Simulation summary

Task: estimate the DFT (PBE) result for a (001) film of SnO2 (about 8 Å thick, with S for the outermost O).
Answer: electron affinity 5.71 eV